ordered Mg0.5Cd0.5S (space group P3m1, trigonal) | r2SCAN (remark: without LO-TO splitting) | top optical phonon: 332 cm⁻¹
LiZrRhSn (space group F-43m, cubic) | PBEsol | mean electron mass: 2.82 electron masses